At the DFT-r2SCAN level, CuRhRuO4 (space group Imma) shows a net magnetization of 0.3 μB per atom. According to DFT-HSE06, GeOCl2 (space group Pna21) has a net magnetization of 0.0 μB per atom.